Calculated properties

PBEsol gives Li2InPb intermetallic (Fm-3m) a density of 6.92 g/cm3 and a density of states at the Fermi energy of 0.29 per eV per atom.
PBEsol predicts that YThP2 (yttrium thorium phosphide) (I4_1/amd) has a density of 6.81 g/cm3 and a density of states at the Fermi energy of 0.37 per eV per atom.